Simulation summary

Formula  System  Method  Remark  Result
Si-I  Bi-Cl pair (Bi(Si)–Clᵢ), charge 0, C1 but nearly Cs symmetry, local vibrational mode: the only one, mostly of atoms other than the defect's Cl  RPBE at r2SCAN's lattice  may depend on the cell's size and k-points  harmonic wavenumber 526 cm-1
α-cristobalite SiO₂(101) slab bearing 4.9 single silanols (≡Si-OH) per square nanometer of surface  band of the umbrella of CH3 bonded to N (mixed with the antisymmetric deformation of CH3 bonded to Si; 2 modes per cell) at the reacting site after the step O-H* + SiMe2(NMe2)2 → O-SiMe2(NMe2)* + HNMe2, A_cell = 1.6 nm²  DFT (PBEsol)  such values missed their lab check in r2SCAN+rVV10; the product may have lower forms  harmonic wavenumber (intensity-weighted mean) 1389 cm-1
fluorinated α-Al2O3(1-102), with 8.2 terminal F and 8.2 bridging F per nm²  band of the Al-F stretch of F bonded to Al (mixed with the motion of the slab's own bonds; the higher in wavenumber of 2 such; one mode per cell), A_cell = 1.2 nm²  rev-vdW-DF2  such values missed their lab check in r2SCAN+rVV10  harmonic wavenumber 913 cm-1
(0001)-oriented β-Si₃N₄ with 6.0 NH₂ and 6.0 NH surface species per nm²  band of the C-H stretch of CH2 bonded to C and N (the higher in wavenumber of 2 such; 2 modes per cell) at the reacting site after the step N-H* + Hf(NEtMe)4 → N-Hf(NEtMe)3* + HNEtMe, A_cell = 1.5 nm²  rev-vdW-DF2  such values missed their lab check in r2SCAN+rVV10; the product may have lower forms  harmonic wavenumber (intensity-weighted mean) 2964 cm-1